At the LDA level, substitutional Zn on the Pd site (Zn_Pd) (site 1 of 5) in NbPd14Ag (space group P4/mmm, no. 123) (substitution level 1/28) shows a density of states within about 0.4 eV of the Fermi energy of 1.048 states/eV per atom.

According to r2SCAN, a neutral missing Os atom (v_Os) in Ba2OsH6 (space group Fm-3m, no. 225) (36-atom supercell, referenced to the pure elements) has a ΔE_f of 5.80 eV.

At the vdW-DF3-opt1 level, Sn2F3Cl (space group P213, no. 198) shows a calculated max. energy gap near E_F of 3.472 eV and a calculated E_gap (HOMO-LUMO) of 3.472 eV.

According to WC, a (11-20) film of W2Al (about 13 Å thick ({110} on the underlying cubic axes)) has a density of states within about 0.2 eV of the Fermi energy of 0.649 states/eV per atom.

At the PBEsol level, the (11-20) surface of LuLaO2 (space group R-3m) (5.1 Å film) shows a density of states within about 0.2 eV of the Fermi energy of 0.640 states/eV per atom.

According to HSE06, TiIrGe(010) surface (space group Pnma, no. 62) (5.9 Å thick film) (remark: doubtful: it includes the strain energy of another functional's geometry) has a surface energy σ of 2.06 J/m^2.

At the HSE06 level, the (110) surface of HgZnO2 (space group I-42d) (7.0 Å film) shows an E_vac − E_CBM of 4.31 eV.

According to rMS-RPBEl, Ni5Zn2As(100) surface (space group I4/mmm, no. 139) (9.0 Å thick film) has a calculated electronic band gap of 0.00 eV.

At the MACE-MPA-0 (machine-learned potential) level, W substituting for Mo in VMoSb4 (space group Cm) (1 in 6) shows a substitution energy of 0.65 eV.

At the GAM level, CaLaSi2(001) surface (space group Cmcm, no. 63) (13.1 Å thick film) shows a density of states within about 0.2 eV of the Fermi energy of 0.556 states/eV per atom.

At the rVV10 level, an ultrathin sheet of FePb2C6N6 (space group P-3, no. 147) (1-layer-thick film) shows an ionization energy of 4.46 eV.

At the PBEsol level, PtSeTe(010) surface (space group C2/m, no. 12) (9.9 Å thick film) shows a density of states within about 0.2 eV of the Fermi energy of 0.474 states/eV per atom.